Computed values

Formula & Space group & Case & Functional & Remark & Net spin on the atom (in its Voronoi cell) [electrons] \\
\hline
c-silicon & - & substitutional Ti, charge -1, spin 1/2, about D2d symmetry, nucleus: Si with 4 Si at 2.33 to 2.36 Å, 3.89 Å from the atom with the most spin, mean of 8 alike & PBEsol on HSE06 geometries & sensitive to the k-mesh & 0.007 \\
4H-SiC & P63mc & F on C's site, 4H polytype, charge +2, spin 1/2, on the quasi-cubic site of C, about Cs symmetry, nucleus: Si with 4 C at 1.88 to 1.92 Å, 2.9 Å from the atom with the most spin, mean of 2 alike & DD-PBE0 on HSE06 geometries & this charge is never the stable one & 0.010 \\
monoclinic hafnium oxide & P2$_1$/c, No. 14 & vacant O site, charge +1, spin 1/2, on the O site with 3 Hf at a mean 2.08 Å, about C1 symmetry, nucleus: Hf with 6 O at 2.03 to 2.17 Å, 4.1 Å from the atom with the most spin & r²SCAN on HSE06 geometries & - & 0.183 \\